Simulation summary

1. cubic Sc2GeO4 [Fd-3m, No. 227], at 4 GPa: r²SCAN computed band gap 2.16 eV
2. HfTaNb [P3m1]: LDA computed band gap 0.00 eV
3. C6H2Br2N2O [P212121], at 3 GPa: HSE06+D3(BJ) computed band gap 2.54 eV
4. orthorhombic Cs2TlBr3 [Immm, No. 71]: mTASK computed band gap 6.14 eV